DFT-r2SCAN gives Sc5 Sn3 (#193) a mean on site force constant (Sc) of 95 N/m and a mean on site force constant (Sn) of 120 N/m.
r²SCAN+U gives RbMnF$_4$·H$_2$O (#15) a mean on site force constant (Rb) of 37 N/m, a mean on site force constant (Mn) of 414 N/m, a mean on site force constant (O) of 581 N/m, a mean on site force constant (H) of 275 N/m and a mean on site force constant (F) of 114 N/m.
r²SCAN+U predicts that Cr1 F6 W1 (#148) has a mean on site force constant (Cr) of 447 N/m, a mean on site force constant (W) of 440 N/m and a mean on site force constant (F) of 149 N/m.
DFT-r2SCAN gives Ge1 O1 (#19) a mean on site force constant (Ge) of 199 N/m and a mean on site force constant (O) of 174 N/m.
r²SCAN+rVV10 gives Tl2Sn2S3 (C2/c) a mean on site force constant (Tl) of 33 N/m, a mean on site force constant (Sn) of 92 N/m and a mean on site force constant (S) of 82 N/m.
r²SCAN+rVV10 gives Ag1 O5 Se2 (#15) a mean on site force constant (Ag) of 193 N/m, a mean on site force constant (Se) of 490 N/m and a mean on site force constant (O) of 216 N/m.
DFT-r2SCAN predicts that Ba2 O6 V1 Y1 (#225) has a mean on site force constant (Ba) of 95 N/m, a mean on site force constant (Y) of 246 N/m, a mean on site force constant (V) of 314 N/m and a mean on site force constant (O) of 152 N/m.
r²SCAN+U gives B4 Fe1 O7 (#11) a mean on site force constant (Fe) of 172 N/m, a mean on site force constant (B) of 498 N/m and a mean on site force constant (O) of 421 N/m.
DFT-r2SCAN predicts that Cd2 O1 Se1 (#122) has a mean on site force constant (Cd) of 108 N/m, a mean on site force constant (O) of 143 N/m and a mean on site force constant (Se) of 114 N/m.
DFT-r2SCAN gives KBePO4 (Pna21) a mean on site force constant (K) of 38 N/m, a mean on site force constant (Be) of 253 N/m, a mean on site force constant (P) of 1072 N/m and a mean on site force constant (O) of 377 N/m.
DFT-r2SCAN gives Ag2 As1 Cu1 S4 (#82) a mean on site force constant (Ag) of 43 N/m, a mean on site force constant (Cu) of 66 N/m, a mean on site force constant (As) of 241 N/m and a mean on site force constant (S) of 125 N/m.
r²SCAN+U predicts that CeSiBO5 (P31) has a mean on site force constant (Ce) of 185 N/m, a mean on site force constant (Si) of 746 N/m, a mean on site force constant (B) of 495 N/m and a mean on site force constant (O) of 338 N/m.
r²SCAN+U gives B4 Cr3 La1 O12 (#155) a mean on site force constant (La) of 201 N/m, a mean on site force constant (Cr) of 371 N/m, a mean on site force constant (B) of 606 N/m and a mean on site force constant (O) of 348 N/m.
DFT-r2SCAN gives ScNi2Si3 (I4/mmm) a mean on site force constant (Sc) of 102 N/m, a mean on site force constant (Ni) of 193 N/m and a mean on site force constant (Si) of 182 N/m.
DFT-r2SCAN predicts that SrEr2S4 (Pnma) has a mean on site force constant (Sr) of 67 N/m, a mean on site force constant (Er) of 142 N/m and a mean on site force constant (S) of 106 N/m.
DFT-r2SCAN gives Ag2 S6 Sc2 Ti1 (#162) a mean on site force constant (Ag) of 27 N/m, a mean on site force constant (Sc) of 140 N/m, a mean on site force constant (Ti) of 113 N/m and a mean on site force constant (S) of 115 N/m.